Calculated properties

At the r2SCAN level, a substitutional gold impurity at the silicon site (Au_Si) in β-trisilicon tetranitride (M_tot = 2 μ_B at q = +1, M_tot = 1 μ_B at q = 0) (remark: the spin is unsure; this method missed its lab check) shows a transition level above valence band (+1/0) of 0.01 eV and a transition level below conduction band (+1/0) of 4.97 eV. At the a collision-limit estimate on CCSD(T)//PBE0-D3(BJ) with Lindemann falloff level, the gas-phase reaction CH3CHCO → CH2CHCO + H (remark: not checked against measurements) shows a log10 of an upper bound on the rate constant in s⁻¹ (300 °C, in 100 Pa of N2) of -17.7. At the PBE0-D3(BJ)//ωB97X-D3(BJ) level, the gas-phase dissociation SiEt2Cl → SiEt2 + Cl (remark: not checked against measurements) shows a bond dissociation energy at 0 K of 3.99 eV. At the r²SCAN+rVV10 level, a dangling bond on Si back-bonded to one Ge, one O and one Si near the interface between SiO₂ and Si₀.₅Ge₀.₅(001) strained to the Si lattice (0.7 Å into the Si0.5Ge0.5 from interface 2, total charge 0, reaction: Si• + H2 → Si-H + H) (remark: one path at one site in one model; the released atom ends up bonded, not free; the same calculation in HSE06 missed its lab check) shows an energy of the initial state relative to the neutral dangling bond alone and H2 in the gas of 0.42 eV, an energy of the transition state relative to the neutral dangling bond alone and H2 in the gas of 0.82 eV and a reaction energy from separated reactants to separated products of 1.29 eV. At the rev-vdW-DF2 level, layer of B adatoms on the (110) surface of W (1.14 nm² of surface per periodic cell) (remark: lies above a mixture of thinner and denser layers in rev-vdW-DF2) shows a work function (2.6 per nm²) of 5.21 eV, a mean Bader charge per adsorbate (2.6 per nm²) of -0.52 e, a work function (10.5 per nm²) of 5.46 eV, a mean Bader charge per adsorbate (10.5 per nm²) of -0.41 e, a work function (14.1 per nm²) of 5.64 eV and a mean Bader charge per adsorbate (14.1 per nm²) of -0.35 e. At the LAK on r²SCAN geometries level, an O atom (bonded to 3 Ga and 1 Zn; 2.94 Å from the defect) at an O vacancy holding one H (charge +1; as H on metal; the missing O was bonded to 2 Ga and 2 Zn; nearest metals Ga at 1.8 Å, Zn at 2.1 Å, Ga at 2.4 Å, Zn at 2.6 Å and Ga at 3.4 Å) in amorphous Ga-Zn-O with Ga:Zn = 2:1 (remark: such values missed their lab check; a learned potential made the glass) shows a quadrupole coupling C_Q of ¹⁷O of -2.86 MHz. According to ωB97X-D3(BJ), gaseous GeCl2(OH)⁺ (singlet, cation of: dichloro(hydroxo)germanium) has a zero-point energy of 0.469 eV, a lowest harmonic wavenumber of 147 cm-1 and a highest harmonic wavenumber of 3792 cm-1. According to PBEsol, Pca2₁ HfO₂ ((101) film, +2% biaxial strain, single domain, axis 1 = long axis, axis 3 ∥ P (fluorite reference)) (remark: not checked against measurements) has an elastic constant C44 of 83 GPa, an elastic constant C55 of 74 GPa and an elastic constant C66 of 116 GPa.